amorphous InGaZnO4 (cooled at 3 K/ps), O atom (bonded to 2 Ga and 1 Zn at 1.82 to 1.95 Å), defect-free, quenched sample 5 / LAK on r2SCAN geometries (remark: such values missed their lab check; a learned potential made the glass) / ¹⁷O quadrupole coupling constant (C_Q) 4.64 MHz